1. Y2RhGa2 (C2/m): r2SCAN meta-GGA elastic shear modulus 42.1 GPa, elastic modulus 109 GPa, Poisson ratio (ν) 0.29, mass per unit volume 6.61 g/cc, hydrostatic bulk modulus 87.7 GPa, universal anisotropic index 0.60